First-principles data

Compound	Space group	Case	Method	Remark	Result
TiSSe	P3m1	sheet, 3 layers	r²SCAN	doubtful	work function φ 5.6 eV
thortveitite-type Cd2As2O7	C2/m	(110) surface, 16.7 Å film	HSE06@PBE	-	electron affinity 5.2 eV